Computed values

dissociation of adsorbed AlH(CH3O) into adsorbed AlH and CH3O on the Al-terminated (110) surface of D0₂₃ ZrAl3 by r2SCAN+rVV10//rev-vdW-DF2 (remark: this method puts whole depositions too far uphill) → reaction energy (each species adsorbed separately) 0.06 eV
pristine (10-10) facet of Ru, ordered monolayer of the thiol C8H18S (R-SH → RS* + ½ H2, R = octyl) by r2SCAN+rVV10 on rev-vdW-DF2 geometries (remark: this kind of calculation missed its lab check) → packing density with the lowest energy per molecule (out of 3.49 and 4.36) 3.49 molecules/nm²